Task: estimate the r²SCAN result for a dilute Rh solute in Zr₃Si (zirconium silicide) (space group P4₂/n, #86).
Answer: E_sol(Rh_Si) -1.30 eV, solution energy of Rh on the Si site at saturation 0.47 eV, volume change per Rh atom substituting for Si 0.9 Å3 and solute–vacancy binding energy of Rh substituting for Si 0.18 eV